Calculated properties

DFT (r2SCAN) predicts that HfGe2 on GaSb(110) has a specific interfacial energy of 0.62 J/m^2.
DFT (r2SCAN) gives PdTe2 on GaN(000-1) a specific interfacial energy of 1.27 J/m^2.
DFT (r2SCAN) predicts that NiSb2 on AlN(10-10) has a specific interfacial energy of 2.20 J/m^2.
DFT (r2SCAN) gives ZrPd₃/O-terminated diamond(001) a specific interfacial energy of -1.99 J/m^2.
DFT (r2SCAN) predicts that VPt₂/AlGaN₂(0001) has a specific interfacial energy of 1.80 J/m^2.
DFT (r2SCAN) gives CoSi₂/AlGaSb₂(110) a specific interfacial energy of 1.29 J/m^2.
DFT (r2SCAN) gives HfGe₂/c-BN(001) a specific interfacial energy of 1.48 J/m^2.
DFT (r2SCAN) gives PdCu on β-Ga2O3(100) a specific interfacial energy of 1.92 J/m^2.
DFT (r2SCAN) predicts that ScPd/Ge(111) has a specific interfacial energy of 0.11 J/m^2.
DFT (r2SCAN) predicts that TiAl3 on ZnSe(001) has a specific interfacial energy of 0.76 J/m^2.
DFT (r2SCAN) gives Ti₂Ga₃/ZnSe(001) a specific interfacial energy of 0.37 J/m^2.
DFT (r2SCAN) gives GdB₂/AlGaN₂(10-10) a specific interfacial energy of 0.94 J/m^2.
DFT (r2SCAN) gives NiGa/ZnSe(001) a specific interfacial energy of 0.96 J/m^2.
DFT (r2SCAN) predicts that ZrC/SiGe(110) has a specific interfacial energy of 0.81 J/m^2.
DFT (r2SCAN) predicts that La₃S₄/3C-SiC(110) has a specific interfacial energy of 2.45 J/m^2.
DFT (r2SCAN) gives TiAl/H-terminated diamond(001) a specific interfacial energy of 2.85 J/m^2.